[PBEsol] CuHg2GaTe4 (I-4), neutral tellurium-on-mercury antisite defect (site 1 of 2), 32-atom cell, from the pure elements (remark: doubtful): E_f = 1.58 eV
[r2SCAN+SOC] MgRh2Si (Cmcm), neutral Mg vacancy, 24-atom cell, from the pure elements: E_f = 2.73 eV
[PET-OMat-S (machine-learned potential)] TiZr2TaSe8 (C2/m), neutral vacancy on the selenium sublattice (site 3 of 4), 24-atom cell, from the pure elements (remark: doubtful: it includes the strain energy of another functional's geometry): E_f = 2.51 eV
[rMS-RPBEl] Ta2NbWSi8 (P2/m), neutral Ta vacancy (site 1 of 2), 24-atom cell, from the pure elements (remark: doubtful: it includes the strain energy of another functional's geometry): E_f = 4.47 eV
[LDA] CdZn2S2Te (P3m1), neutral zinc-on-cadmium antisite defect, 24-atom cell, from the pure elements (remark: doubtful: it includes the strain energy of another functional's geometry): E_f = -0.10 eV
[PBEsol] In3Ga4As7 (P1), neutral vacancy on the gallium sublattice (site 4 of 4), 28-atom cell, from the pure elements: E_f = 3.11 eV
[rSCAN] ordered In0.5Al0.5As0.5Sb0.5 (Cm), neutral vacancy on the antimony sublattice (site 4 of 4), 32-atom cell, from the pure elements (remark: doubtful: it includes the strain energy of another functional's geometry): E_f = 2.47 eV
[OFR2] HfCu4Al (F-43m), neutral Hf-on-Cu antisite, 48-atom cell, from the pure elements (remark: doubtful: it includes the strain energy of another functional's geometry): E_f = 1.57 eV